DFT results

clean monoclinic ZrO2(-111) surface, recoil ejection of O from the surface, outermost O held by 2 O-Zr bonds to the surface, knocked at 25° to the outward normal with a random open azimuth, 13.18 eV recoil, single trajectory, 1.33 nm² slab cell, 0 K; r²SCAN molecular dynamics; local moment μ_O (within atomic spheres, t = 5.11 fs): 0.00 μB; local moment μ_O (within atomic spheres, t = 9.92 fs): 0.00 μB; local moment μ_O (within atomic spheres, t = 16.31 fs): 0.72 μB; local moment μ_O (within atomic spheres, t = 23.44 fs): 0.85 μB; local moment μ_O (within atomic spheres, t = 32.38 fs): 0.97 μB; local moment μ_O (within atomic spheres, t = 44.7 fs): 1.11 μB